| Compound | Symmetry | Case | Functional | Result |
|---|---|---|---|---|
| scandium zirconium nitride (ScZrN2) | R-3m, no. 166 | - | r²SCAN+rVV10 | minimum ħω_p over polarizations 6.35 eV; ωp,mid/ωp,max (principal values) 1; solar absorptance of a flat surface 30 %; luminous transmittance in daylight (10 nm film) 90 %; plasmonic quality factor −ε1/ε2 at 633 nm 4.10; R at 633 nm 84 % |
| LiPo4Te3 | P4/nmm, no. 129 | - | r²SCAN | minimum ħω_p over polarizations 0.67 eV; ωp,mid/ωp,max (principal values) 1; solar absorptance of a flat surface 14 %; luminous transmittance in daylight (10 nm film) 27 %; plasmonic quality factor −ε1/ε2 at 633 nm 1.91; R at 633 nm 91 % |
| Li4Au2InSn intermetallic | R3m, no. 160 | - | r²SCAN | minimum ħω_p over polarizations 6.16 eV; ωp,mid/ωp,max (principal values) 1; solar absorptance of a flat surface 24 %; luminous transmittance in daylight (10 nm film) 69 %; plasmonic quality factor −ε1/ε2 at 633 nm 3.59; R at 633 nm 86 % |
| Y6Bi2O6Te | I4/mmm | - | r²SCAN | minimum ħω_p over polarizations 0.01 eV; ωp,mid/ωp,max (principal values) 1; solar absorptance of a flat surface 56 %; luminous transmittance in daylight (10 nm film) 94 %; plasmonic quality factor −ε1/ε2 at 633 nm 0.00; R at 633 nm 12 % |
| InSb2O6 | P42/mnm | - | r²SCAN+rVV10 | minimum ħω_p over polarizations 2.60 eV; ωp,mid/ωp,max (principal values) 1; solar absorptance of a flat surface 71 %; luminous transmittance in daylight (10 nm film) 94 %; plasmonic quality factor −ε1/ε2 at 633 nm 0.00; R at 633 nm 3 % |
| LaYB4C4 | P4/mbm | - | r²SCAN | minimum ħω_p over polarizations 4.06 eV; ωp,mid/ωp,max (principal values) 1; solar absorptance of a flat surface 52 %; luminous transmittance in daylight (10 nm film) 63 %; plasmonic quality factor −ε1/ε2 at 633 nm 0.00; R at 633 nm 29 % |
| Ti3Mg12CO13N | P3m1, no. 156 | wavelength: 555, thickness: 200 | r²SCAN | minimum ħω_p over polarizations 0.00 eV; ωp,mid/ωp,max (principal values) 1; energy width ΔE of the transparent range above the lowest plasmon resonance 0.00 eV; R at 555 nm 10 %; plasmonic quality factor −ε1/ε2 at 555 nm 0.00; lightness L* 39 |
| Be12SiB6 | Cm | - | r²SCAN | minimum ħω_p over polarizations 4.79 eV; ωp,mid/ωp,max (principal values) 0.99; solar absorptance of a flat surface 44 %; luminous transmittance in daylight (10 nm film) 83 %; plasmonic quality factor −ε1/ε2 at 633 nm 1.38; R at 633 nm 61 % |
| calcium lutetium hafnium nitride (CaLuHf2N4) | R-3m, no. 166 | - | r²SCAN | minimum ħω_p over polarizations 3.65 eV; ωp,mid/ωp,max (principal values) 1; solar absorptance of a flat surface 49 %; luminous transmittance in daylight (10 nm film) 95 %; plasmonic quality factor −ε1/ε2 at 633 nm 0.00; R at 633 nm 11 % |
| lithium niobium oxide (Li4NbO4) | I4/m, no. 87 | - | r²SCAN | minimum ħω_p over polarizations 0.08 eV; ωp,mid/ωp,max (principal values) 0.01; solar absorptance of a flat surface 61 %; luminous transmittance in daylight (10 nm film) 98 %; plasmonic quality factor −ε1/ε2 at 633 nm 0.00; R at 633 nm 40 % |
| Sc2ZrN3 | P-3m1 | - | r²SCAN | minimum ħω_p over polarizations 3.55 eV; ωp,mid/ωp,max (principal values) 1; solar absorptance of a flat surface 44 %; luminous transmittance in daylight (200 nm film) 31 %; plasmonic quality factor −ε1/ε2 at 555 nm 0.00; R at 555 nm 4 % |
| Hf2ScK6Te6Cl3 | P-31m, no. 162 | wavelength: 555, thickness: 200 | r²SCAN+rVV10 | minimum ħω_p over polarizations 0.13 eV; ωp,mid/ωp,max (principal values) 1; energy width ΔE of the transparent range above the lowest plasmon resonance 0.00 eV; R at 555 nm 24 %; plasmonic quality factor −ε1/ε2 at 555 nm 0.00; lightness L* 55 |
| zinc scandium hafnium nitride (ZnSc8Hf6N15) | C2/m, no. 12 | - | r²SCAN | minimum ħω_p over polarizations 4.65 eV; ωp,mid/ωp,max (principal values) 1; solar absorptance of a flat surface 43 %; luminous transmittance in daylight (10 nm film) 92 %; plasmonic quality factor −ε1/ε2 at 633 nm 0.91; R at 633 nm 43 % |
| 3R-Ta2CS2 | R-3m | - | r²SCAN | minimum ħω_p over polarizations 1.71 eV; ωp,mid/ωp,max (principal values) 1; solar absorptance of a flat surface 51 %; luminous transmittance in daylight (10 nm film) 57 %; plasmonic quality factor −ε1/ε2 at 633 nm 0.00; R at 633 nm 24 % |
| Ba3AgBi4O12 | I4/mmm | - | r²SCAN | minimum ħω_p over polarizations 3.21 eV; ωp,mid/ωp,max (principal values) 1; solar absorptance of a flat surface 67 %; luminous transmittance in daylight (10 nm film) 84 %; plasmonic quality factor −ε1/ε2 at 633 nm 0.00; R at 633 nm 6 % |
| PtTe5 | P21/m | wavelength: 633, thickness: 10 | r²SCAN | minimum ħω_p over polarizations 0.88 eV; ωp,mid/ωp,max (principal values) 0.92; R at 633 nm 61 %; plasmonic quality factor −ε1/ε2 at 633 nm 0.38; lightness L* 82; CIE a* 0.00 |